DFT results

At the DFT (r2SCAN) level, the (1 0 0) face of Ni2Si [No. 62] (10.0 Å film) shows a work function of 4.70 eV. Experimentally, Ni2Si (Pnma) has a work function of 4.94 eV.

According to rev-vdW-DF2, a nanosheet of CuCrTe2 [No. 115] (2 layers) has a work function of 4.74 eV.